Computed values

Crystal, Symmetry, Case, Theory, Remark, Surface energy per unit area [J/m2]
Sr16Bi8Sc7RhO48, P-1, (111)-oriented surface, r²SCAN, may be polar, 1.24
Sc2Fe2RuAl, Cmcm, (021)-oriented surface, r²SCAN, -, 1.93
TaNb2Ni9, I4/mmm, "(114) surface, no spin", r²SCAN, -, 2.66
Sr3Ni4Ir2As6, Immm, "(011) surface, no spin", r²SCAN, -, 0.50
Zr4SnB2N2, P-6m2, (10-13)-oriented surface, PBEsol, -, 1.92
Sr5Cu12GeSi6Se24, C2, (10-1)-oriented surface, r²SCAN, -, 0.29
Y4Bi3Sb, Pm-3m, (310)-oriented surface, r2SCAN+rVV10, -, 0.91
GeSi3O8, P3221, (02-21) surface, r²SCAN, -, 1.60
Pb4PtIr3O14, C2/m, (110) surface, r²SCAN, -, 1.18
BaCa2N2, P-3m1, (01-13) surface, r²SCAN, -, 0.69
Ti2Ga2N, P-3m1, (0001) surface, r2SCAN+rVV10, -, 1.24
Zr3NiN, Cmcm, "(023)-oriented surface, ISPIN = 1", r²SCAN, -, 2.12
Ga3AlO6, R3, (0001) surface, r²SCAN, -, 1.26
Fe8Ga, I4/mmm, (301)-oriented surface, r²SCAN, -, 2.26
MnP-type RhSi, -, (011)-oriented surface, r²SCAN, -, 1.58
Sc4HfN5, I4/mmm, (112)-oriented surface, r²SCAN, -, 1.84